CaEuU2O8 in R-3m by DFT-r2SCAN -> elastic constant (C11) 238 GPa, elastic constant (C12) 144 GPa, elastic constant (C13) 112 GPa, elastic constant (C33) 251 GPa, elastic constant (C44) 94.5 GPa, elastic constant (C14) -30.3 GPa
La$_2$GeSi in Amm2 by DFT-r2SCAN -> elastic constant (C11) 130 GPa, elastic constant (C12) 50.2 GPa, elastic constant (C13) 42.1 GPa, elastic constant (C22) 113 GPa, elastic constant (C23) 48.8 GPa, elastic constant (C33) 82.9 GPa
Ca$_3$Au$_4$In$_2$Ga$_2$ intermetallic in P$\bar{3}$m1 by DFT-r2SCAN -> elastic constant (C11) 115 GPa, elastic constant (C12) 54.7 GPa, elastic constant (C13) 46.8 GPa, elastic constant (C33) 65.4 GPa, elastic constant (C44) 20.7 GPa, elastic constant (C14) 1.9 GPa
CaCrO(PO4) in C2/c by r2SCAN+U -> elastic constant (C46) 30.9 GPa
Zr2NiAu in Amm2 by DFT-r2SCAN -> elastic constant (C11) 210 GPa, elastic constant (C12) 135 GPa, elastic constant (C13) 118 GPa, elastic constant (C22) 181 GPa, elastic constant (C23) 99.0 GPa, elastic constant (C33) 234 GPa
C$_{28}$H$_{22}$Ag$_2$Cl$_2$O$_8$ in P$\bar{1}$ by r2SCAN+rVV10 -> elastic constant (C24) -0.3 GPa, elastic constant (C25) -2.6 GPa, elastic constant (C26) -0.9 GPa, elastic constant (C34) -0.2 GPa, elastic constant (C35) 2.7 GPa, elastic constant (C36) -0.8 GPa
Ba$_2$Pt$_2$GaSn$_3$ intermetallic in Cm by DFT-r2SCAN -> elastic constant (C11) 72.4 GPa, elastic constant (C12) 37.9 GPa, elastic constant (C13) 33.9 GPa, elastic constant (C22) 114 GPa, elastic constant (C23) 66.6 GPa, elastic constant (C33) 94.0 GPa
LaNi4Ir in Cmmm by DFT-r2SCAN -> elastic constant (C11) 218 GPa, elastic constant (C12) 134 GPa, elastic constant (C13) 94.6 GPa, elastic constant (C22) 259 GPa, elastic constant (C23) 120 GPa, elastic constant (C33) 280 GPa
C8H8N2O3 in P-1 by r2SCAN+rVV10 -> elastic constant (C24) 5.3 GPa, elastic constant (C25) -2.0 GPa, elastic constant (C26) -4.7 GPa, elastic constant (C34) 11.1 GPa, elastic constant (C35) 10.4 GPa, elastic constant (C36) -1.7 GPa
BaMgVF$_7$ (barium magnesium vanadium fluoride) in P2$_1$/c by r2SCAN+U -> elastic constant (C44) 35.3 GPa, elastic constant (C55) 34.0 GPa, elastic constant (C66) 40.2 GPa, elastic constant (C15) 6.3 GPa, elastic constant (C25) -6.9 GPa, elastic constant (C35) 7.4 GPa
Ni$_4$Pt$_5$ intermetallic in I4/mmm by DFT-r2SCAN -> elastic constant (C11) 374 GPa, elastic constant (C12) 129 GPa, elastic constant (C13) 184 GPa, elastic constant (C33) 325 GPa, elastic constant (C44) 109 GPa, elastic constant (C66) 61.2 GPa
C$_{20}$H$_{16}$N$_4$O$_{16}$Pr$_2$ in P$\bar{1}$ by r2SCAN+rVV10 -> elastic constant (C44) 21.1 GPa, elastic constant (C55) 20.5 GPa, elastic constant (C66) 14.1 GPa, elastic constant (C14) -4.8 GPa, elastic constant (C15) 3.5 GPa, elastic constant (C16) -13.5 GPa
C$_{14}$H$_{18}$Ag$_2$Br$_4$N$_2$ in P2$_1$/c by r2SCAN+rVV10 -> elastic constant (C46) 2.5 GPa
Pd$_2$Ni$_2$TiZr$_2$As$_4$ in Pm by DFT-r2SCAN -> elastic constant (C46) 4.1 GPa
Ni21Zn2B6 in Fm-3m by DFT-r2SCAN -> elastic constant (C11) 351 GPa, elastic constant (C12) 178 GPa, elastic constant (C44) 97.9 GPa
RhPtAl intermetallic in Pnma by DFT-r2SCAN -> elastic constant (C44) 95.1 GPa, elastic constant (C55) 76.0 GPa, elastic constant (C66) 102 GPa